PBEsol predicts that lutetium cobalt ruthenium boride (Lu2Co5RuB4) (No. 65) has a Ru–neighbour distance averaged over the 4 closest atoms of 2.152 Å. PBEsol predicts that lutetium cobalt ruthenium boride (Lu2CoRu5B4) (No. 65) has a Ru–neighbour distance averaged over the 4 closest atoms of 2.156 Å.